compound, symmetry, functional, Debye characteristic temperature from elastic data [K]
rhombohedral silver antimony ditelluride, -, SevenNet-l3i5 (machine-learned potential), 174.2
Sr2LuBiO6, C2/m, r2SCAN, 407.4
MgMnCoPt, F-43m, PBEsol, 363.7
PtPdAuGa, #99, r2SCAN, 228.2
PtPdGeSi, #99, PBEsol, 318.6
Mg2Hg2S3Se, Cmm2, r2SCAN, 203.7
Li2HgSiSe4, #121, r2SCAN, 212.7
La2Pd2AlInGa4, #25, r2SCAN, 284.1